Computed values

r2SCAN meta-GGA run on low-density a-InGaZnO₄ (ρ = 4.75 g/cm³), O atom (bonded to 2 In and 1 Zn; 3.76 Å from the defect) at an O vacancy holding two H (charge 0; as two H on metals; the missing O was bonded to 2 In, 1 Ga and 1 Zn; nearest metals In at 2.0 Å, Ga at 2.3 Å, In at 2.5 Å, Zn at 2.5 Å and Zn at 3.4 Å) (remark: not checked against measurements; a learned potential made the glass; with the core hole its sign may differ) finished: initial-state O 1s binding-energy shift (relative to its element's mean in the defect-free film) = 0.10 eV, initial-state O 1s binding-energy shift (relative to the same atom without the defect) = 0.24 eV
r2SCAN meta-GGA run on amorphous indium gallium zinc oxide with an atomic ratio of In:Ga:Zn = 1:2:1, O atom (bonded to 2 Ga and 1 Zn; 2.70 Å from the defect) at an O vacancy (charge +2; the missing O was bonded to 1 In and 2 Ga; nearest metals In at 1.8 Å, Ga at 2.1 Å, Ga at 2.9 Å, Zn at 3.2 Å and Ga at 3.3 Å) (remark: not checked against measurements; a learned potential made the glass; without the cell's charged background, about 0.2 eV higher per unit of positive charge; with the core hole its sign may differ) finished: initial-state O 1s binding-energy shift (relative to its element's mean in the defect-free film) = 0.59 eV, initial-state O 1s binding-energy shift (relative to the same atom without the defect) = 0.47 eV
r2SCAN meta-GGA run on amorphous oxide of In and Zn in the atomic ratio 1:5, O atom (bonded to 1 In and 3 Zn; 3.20 Å from the defect) at interstitial H (charge -1; as H on metal; nearest metals Zn at 1.6 Å, Zn at 1.7 Å, Zn at 2.4 Å, Zn at 2.6 Å and Zn at 3.1 Å) (remark: not checked against measurements; a learned potential made the glass; usually not the lowest form at this charge; without the cell's charged background, about 0.2 eV higher per unit of positive charge; with the core hole its sign may differ) finished: initial-state O 1s binding-energy shift (relative to its element's mean in the defect-free film) = -0.01 eV, initial-state O 1s binding-energy shift (relative to the same atom without the defect) = 0.07 eV
r2SCAN meta-GGA run on amorphous oxide of In and Ga in the atomic ratio 1:1, O atom (bonded to 3 Ga; 2.87 Å from the defect) at an O vacancy holding two H (charge +2; as one H on metal and a hydroxyl; the missing O was bonded to 2 In and 1 Ga; nearest metals Ga at 1.9 Å, In at 2.3 Å, In at 2.3 Å, Ga at 3.6 Å and In at 3.7 Å) (remark: not checked against measurements; a learned potential made the glass; without the cell's charged background, about 0.2 eV higher per unit of positive charge; with the core hole its sign may differ) finished: initial-state O 1s binding-energy shift (relative to its element's mean in the defect-free film) = 0.09 eV, initial-state O 1s binding-energy shift (relative to the same atom without the defect) = -0.06 eV